Computed values

With v2-sregTM, we obtain for CV₂ (space group #164) (+1% biaxial strain in the (11-20) plane) a mean Fermi speed of 2.223 10⁵ m/s. With HSE06, we obtain for gamma-CuTi-type TiAg (+0.8% uniaxial strain along [110]) (remark: doubtful) a mean Fermi speed of 5.419 10⁵ m/s. Calculations on B2 IrAl with revTPSS (remark: doubtful) yield a mean Fermi speed of 3.635 10⁵ m/s. With PBEsol, we obtain for RuPd₃ (space group #221) (on the lattice of FePd3) (remark: doubtful) a mean Fermi speed of 3.379 10⁵ m/s.